Calculated properties

CoPd₃(110) surface (space group P4/mmm) (7.6 Å thick film) was studied in DFT (r2SCAN), where its calculated band gap equals 0.00 eV.

Within TM, InMgSr₃(001) surface (space group Cmcm) (11.5 Å thick film) is found to have an electronic DOS in a window of about ±0.2 eV centered on the Fermi energy of 0.759 states/eV per atom.